We ran PBE on Ni<sub>3</sub>Al<sub>5</sub> (#123) (+2% isotropic strain within the (001) plane) and found that its calculated band-gap energy is 0.00 eV.